Computed values

We ran scalar-relativistic LDA on a neutral O atom interacting with a neutral Ni atom in vacuum (lowest electronic state found, relative to the separate atoms) (remark: not checked against measurements) and found that its interaction energy (0.125 Å apart) is 10755.3 eV, its interaction energy (0.15 Å apart) is 7763.0 eV, its interaction energy (0.2 Å apart) is 4391.7 eV, its interaction energy (0.25 Å apart) is 2716.8 eV, its interaction energy (0.3 Å apart) is 1806.8 eV and its interaction energy (0.35 Å apart) is 1258.7 eV.